Sc4Pd7Ge6 (space group Im-3m)
functional: r2SCAN
ε″ (interband, 3 eV): 13
ε″ (interband, 5 eV): 8.0